Compound; Case; Functional; Remark; Result
non-crystalline Ta2O5 (OH coverage 4.7 nm⁻²) carrying the adduct of O-H* + Mo(C6H6)2 → O-Mo(C6H6)(C6H6·H)*; reaction Mo(C6H6)(C6H6·H)* + H2 → MoH(C6H6)(C6H6·H)* + H* (with that H on an atom that held the fragment), at a gas pressure of 10 Pa, in a 1.27 nm² simulation cell; transition-state theory on rev-vdW-DF2//r2SCAN+rVV10; "not checked against measurements; a lower path may exist; one patch of a glass that a learned potential made; the slab has a lower form; with estimated vibrations"; log10 of the rate constant from the adsorbed state in s⁻¹ at 250 °C -1.3
bare W(110) slab; "reaction WF6 → WF5* + F* at a full inhibitor layer of aniline (bound by aniline → C6H6N* + ½ H2; 2.7 per nm²), at a gas pressure of 10 Pa, in a 1.48 nm² simulation cell"; transition-state theory on rev-vdW-DF2//r2SCAN+rVV10; "not checked against measurements; from a constrained structure, not a true saddle; the adsorbed precursor is ionized, so this holds only at about one per cell; the inhibitors move aside, over an unknown barrier; the top may be a constrained point on the way into the layer; with estimated vibrations"; log10 of the rate constant from the adsorbed state in s⁻¹ at 400 °C 8.3